DFT results

Within SCAN+rVV10, iron substituting for silicon (Fe_{Si}) in chalcopyrite zinc silicon diphosphide (on 1 of 8 sublattice sites) (remark: doubtful: it includes the strain energy of another functional's geometry) is found to have an energy of substitution of 1.92 eV.
Hf2TiSnS8 (P2/m) was studied in SOGGA (remark: doubtful: the gap is so narrow that the bands may be inverted), where its effective mass of electrons equals 0.47 m₀.
Ta2AgF12 (P-1) was studied in SevenNet-0 (machine-learned potential) (remark: doubtful: it includes the strain energy of another functional's geometry), where its formation enthalpy equals -2.76 eV atom⁻¹.
A neutral Y-on-Pt antisite (12-fold site) in YPt3P (I4mm) (25-atom cell, from the pure elements) was studied in DFT (r2SCAN), where its formation energy equals 0.06 eV.
Within WC, Fe5Si (P-3m1) (remark: doubtful: it includes the strain energy of another functional's geometry) is found to have a formation enthalpy of -0.23 eV atom⁻¹.
Within r2SCANh, the neutral sulfur vacancy (V_{S}) (site 2 of 3) in BeZn5S3Se3 (Cm) (calculated in a cell of 36 atoms) is found to have a calculated widest band gap in the vicinity of the Fermi level of 2.690 eV and a calculated E_LUMO − E_HOMO of 2.690 eV.
A 2D slab of WMo2S4Te2 (Cm) (1L nanosheet) was studied in rVV10, where its ionization potential (IP) equals 5.38 eV.
Cadmium substituting for aluminum (Cd_{Al}) (site 6 of 8) in Al8AsSb7 (P3m1) (on 1 of 32 sublattice sites) was studied in DFT (LDA) (remark: doubtful), where its net μ_spin per cell equals 0.417 μ_B and its largest atomic spin magnetic moment equals 0.040 μ_B.
Within DFT-PBEsol, Sr2Ag3GaAl4 (P-4m2) is found to have a mean density of states in a window of roughly ±0.4 eV centred on E_F of 0.462 states/eV per atom.
The (001) surface of FeCo2Al8 (Immm) (5.3 Å thin film) was studied in DFT (r2SCAN) (remark: not the ground state; doubtful), where its vacuum work function equals 4.55 eV.
Within DFT (r2SCAN), the neutral scandium vacancy (V_{Sc}) in ScMnPt2 (P4/mmm) (calculated in a cell of 32 atoms) is found to have a mean density of states in a window of roughly ±0.4 eV centred on E_F of 0.296 states/eV per atom, a spin polarization ratio near the Fermi energy of -56.85 %, a net μ_spin per cell of 33.9 μ_B and a largest atomic spin magnetic moment of 4.162 μ_B.
Tin substituting for niobium (Sn_{Nb}) in beta-niobium subcarbide (on 1 of 18 sublattice sites) was studied in DFT (r2SCAN), where its energy of substitution equals 3.23 eV.
Copper substituting for silver (Cu_{Ag}) (next to 10 Ag and 2 Sn) in Ag5Sn (R32) (on 1 of 20 sublattice sites) was studied in N12 (remark: doubtful: it includes the strain energy of another functional's geometry), where its energy of substitution equals 0.27 eV.
Within DFT (r2SCAN), the (100) surface of Ga4GeSb2Te (I-42m) (12.1 Å thin film) is found to have an EA of 3.85 eV.
Within hybrid DFT (HSE06), the (010) surface of Ag2GeTe3 (Cmc2_1) (3.8 Å thin film) is found to have a specific surface energy of 0.16 J m⁻².
Within mBEEF, CaMg6Gd (P-6m2) is found to have a total magnetic moment per atom of 1.04 μ_B/atom.
Within DFT (LDA), the (001) surface of Sc2CoSiGe (C2/m) (8.3 Å thin film) (remark: doubtful: it includes the strain energy of another functional's geometry) is found to have a specific surface energy of 1.55 J m⁻².
Within DFT (r2SCAN), neutral strontium on the tellurium site (Sr_{Te}) in SrTeO4 (strontium tellurate) (C2/c) (calculated in a cell of 24 atoms) is found to have a net μ_spin per cell of 4 μ_B.
Indium substituting for silicon (In_{Si}) in SiBiSe3 (R-3) (on 1 of 6 sublattice sites) was studied in HSE06+D3(BJ) (remark: doubtful: it includes the strain energy of another functional's geometry), where its energy of substitution equals 0.94 eV.
Within DFT-PBEsol, the (100) surface of MgCoGe (P4/nmm) (13.4 Å film) is found to have a mean density of states in a window of roughly ±0.2 eV centred on E_F of 0.776 states/eV per atom.
Within PET-MAD-S 1.6 (machine-learned potential), the (100) surface of AuAg5Zn6 (C2/m) (13.5 Å film) (remark: doubtful) is found to have a specific surface energy of 0.93 J m⁻².
Within r2SCAN+rVV10, lead substituting for arsenic (Pb_{As}) (site 2 of 2) in TaNb3As2P2 (C2) (on 1 of 8 sublattice sites) (remark: doubtful: it includes the strain energy of another functional's geometry) is found to have an energy of substitution of 3.55 eV.
ScCu2Al3 (P6/mmm) was studied in PET-OMAD-S (machine-learned potential), where its atomic volume equals 15.5 Å³ per atom.
NaLiRu2O4 (Fdd2) was studied in OFR2 (remark: doubtful: it includes the strain energy of another functional's geometry), where its energy of mixing ΔE_mix (reference states: LiRuO2 and NaRuO2, both in space group Pnnm) equals 3.807 meV atom⁻¹.